1. BaSrIn₄O₈ in Pm, No. 6: DFT (PBEsol) volume 15.1 Å³ per atom
2. Au₂ZnSnSeTe₃ in Cm, No. 8: SCAN density of states within about 0.2 eV of the Fermi level 0.162 states/eV per atom
3. TiIrCoAl in F-43m, at 8 GPa: MS-PBEl net magnetic moment 0.25 μB per atom
4. AlB₃P₂As₂ in P3m1, No. 156, (0001) plane strained biaxially by -2%: DFT (PBEsol) volume 14.0 Å³ per atom
5. AlB₂N₂P in I4̄m2, No. 119: r2SCAN meta-GGA lattice constant a 2.980 Å, lattice constant c 12.63 Å, density 3.184 g/cm³, mean distance to the nearest neighbour 1.774 Å, shortest distance from B to its first shell of neighbours 1.719 Å, longest distance from B to its first shell of neighbours 1.905 Å
6. AlPSe₄ in I4̄, No. 82: DFT-LDA mean electron effective mass 0.49 electron masses
7. V3Zn in Pm-3n, on the lattice of V3Au: HSE06 hybrid DFT net magnetic moment 0.71 μB per atom
8. Pt₂IrGe in Fmmm, No. 69: DFT-LDA formation energy -0.23 eV per atom